Simulation summary

Within PBEsol on rescaled r²SCAN geometries, a freestanding 0.98 nm thick membrane with (100) surface orientation, made of cubic PtAl [No. 198] (8-atomic-layer slab, Al/Pt termination on both sides, each cut 0.92 Å above the adjacent Al/Pt layer) (remark: this method missed its lab check on elements' work functions) is found to have a work function of 4.58 eV.
an overlayer of CN on Si-terminated TiSi(210) (b < c < a setting) (slab area 0.97 × 10⁻¹⁴ cm² per cell) was studied in rev-vdW-DF2, where its work function (4.1 per nm²) equals 6.21 eV, its mean Bader charge per adsorbate (4.1 per nm²) equals -0.94 e, its work function (6.2 per nm²) equals 6.21 eV, its mean Bader charge per adsorbate (6.2 per nm²) equals -1.04 e, its work function (8.2 per nm²) equals 6.72 eV and its mean Bader charge per adsorbate (8.2 per nm²) equals -1.00 e.
Sb adatom on porous free-standing graphene lacking one six-atom ring, with 6 in-plane N atoms taking the place of the rim atoms (adsorption configuration, supercell of 66 atoms excluding the adatom) was studied in r²SCAN+rVV10, where its work function (on the atom's side) equals 4.08 eV.
Within r²SCAN+rVV10, an Ir(110) substrate with a pseudomorphic W coating (3 monolayers) is found to have a work function of 4.37 eV, a shortest distance from the first layer to substrate Ir of 2.65 Å, a Bader charge per atom of the first layer of 0.71 e, a magnitude of the top layer's Hirshfeld spin moment per atom of 0.00 μB and a top layer's d-band centre relative to the Fermi level of 0.08 eV.